chlorine-modified amorphous HfO$_2$ in which 1.7 out of 6.7 OH per nm² have been substituted by Cl, reaction OH(surface) + 1/2 Cl2(g) → Cl(surface) + 1/2 O2(g) + 1/2 H2(g), 1.20 nm² slab cell / HSE06//r2SCAN+rVV10 (remark: not checked against measurements; a rebuilt layer, which a real surface needn't reach; one patch of a glass that a learned potential made) / average reaction energy from zero to this coverage: 1.13 eV